[DFT-LDA] Mg4Pt3In in P4/mmm: average DOS within approximately ±0.2 eV of the Fermi level = 0.300 states/eV per atom
[vdW-DF2] PdNiSi2 in P21/m, at 6 GPa: average DOS within approximately ±0.2 eV of the Fermi level = 0.353 states/eV per atom
[r²SCAN] lanthanum yttrium nickel germanide (LaYNi2Ge4) in Amm2, #38, +0.75% equibiaxial strain in (001): average DOS within approximately ±0.2 eV of the Fermi level = 0.426 states/eV per atom, strain energy = 0.827 meV per atom, avg. in-plane stress (+ = tension) = 1.044 GPa
[r²SCAN] InCu2Sb in P21/m: average DOS within approximately ±0.2 eV of the Fermi level = 0.296 states/eV per atom
[r²SCAN] intermetallic Cr5Ir in P4/mmm, #123 (remark: doubtful): average DOS within approximately ±0.2 eV of the Fermi level = 0.543 states/eV per atom, spin polarization around the Fermi energy = 59.27 %, maximum site-projected spin moment = 2.002 μB
[GGA-PBEsol] V3Re5 in P4/mmm: average DOS within approximately ±0.2 eV of the Fermi level = 0.806 states/eV per atom
[HSE] Y2TiLi6 in P6/mmm: average DOS within approximately ±0.2 eV of the Fermi level = 0.581 states/eV per atom, spin polarization around the Fermi energy = 9.41 %, maximum site-projected spin moment = 2.278 μB
[HSE] intermetallic Fe2Pt in P-3m1, #164, under an applied pressure of 5 GPa: average DOS within approximately ±0.2 eV of the Fermi level = 0.380 states/eV per atom, spin polarization around the Fermi energy = -37.33 %, maximum site-projected spin moment = 3.461 μB
[LAK] intermetallic TaTcIrIn in P42/mmc, #131: average DOS within approximately ±0.2 eV of the Fermi level = 0.093 states/eV per atom
[WC] intermetallic ZrCoNi2Al4 in P4/mmm, #123, using the TiCoNi2Al4 cell parameters: average DOS within approximately ±0.2 eV of the Fermi level = 0.481 states/eV per atom
[r²SCAN] titanium niobium tantalum carbide (TiNb2TaC4) in P2/m, #10, [100]–[010] shear strain: +2.4%: average DOS within approximately ±0.2 eV of the Fermi level = 0.325 states/eV per atom, strain energy = 4.127 meV per atom, shear stress component = 5.135 GPa
[DFT-LDA] cobalt platinum nickel silicide (Co2PtNiSi2) in P-4m2, #115: average DOS within approximately ±0.2 eV of the Fermi level = 0.583 states/eV per atom